Calculated properties

## ZrFeRhIn (space group F-43m)
PBEsol results
C44: 97.18 GPa
Poisson's ratio νH in the Hill approximation: 0.294
longitudinal sound speed in the polycrystalline material: 5.581 km s⁻¹
aggregate shear-wave velocity VS: 3.014 km s⁻¹
Debye characteristic temperature from elastic data: 400.0 K

## Rb3NbO4 (space group I-42m)
SevenNet-l3i5 (machine-learned potential) results
C44: 9.83 GPa
Poisson's ratio νH in the Hill approximation: 0.377
longitudinal sound speed in the polycrystalline material: 3.477 km s⁻¹
aggregate shear-wave velocity VS: 1.546 km s⁻¹
Debye characteristic temperature from elastic data: 177.5 K

## RbZnBi (space group P4/nmm)
PBEsol results
C44: 7.67 GPa
Poisson's ratio νH in the Hill approximation: 0.274
longitudinal sound speed in the polycrystalline material: 2.301 km s⁻¹
aggregate shear-wave velocity VS: 1.284 km s⁻¹
Debye characteristic temperature from elastic data: 133.8 K

## MgCdHg2S4 (space group P3m1)
MACE-MPA-0 (machine-learned potential) results
C44: 13.40 GPa
Poisson's ratio νH in the Hill approximation: 0.363
longitudinal sound speed in the polycrystalline material: 3.643 km s⁻¹
aggregate shear-wave velocity VS: 1.688 km s⁻¹
Debye characteristic temperature from elastic data: 191.4 K

## SrInAlS4 (space group P4/nbm)
PET-OMat-S (machine-learned potential) results
C44: 13.01 GPa
Poisson's ratio νH in the Hill approximation: 0.274
longitudinal sound speed in the polycrystalline material: 4.080 km s⁻¹
aggregate shear-wave velocity VS: 2.275 km s⁻¹
Debye characteristic temperature from elastic data: 254.2 K

## NaSc2AsO6 (space group R3)
SevenNet-0 (machine-learned potential) results
C44: 54.65 GPa
Poisson's ratio νH in the Hill approximation: 0.293
longitudinal sound speed in the polycrystalline material: 7.092 km s⁻¹
aggregate shear-wave velocity VS: 3.840 km s⁻¹
Debye characteristic temperature from elastic data: 561.9 K

## Mg3LiAg2 (space group P4/mmm)
SevenNet-0 (machine-learned potential) results
C44: 25.21 GPa
Poisson's ratio νH in the Hill approximation: 0.359

## SrAg2 (space group P6/mmm)
PET-OMat-S (machine-learned potential) results
C44: 18.04 GPa
Poisson's ratio νH in the Hill approximation: 0.314
longitudinal sound speed in the polycrystalline material: 3.047 km s⁻¹
aggregate shear-wave velocity VS: 1.587 km s⁻¹
Debye characteristic temperature from elastic data: 175.4 K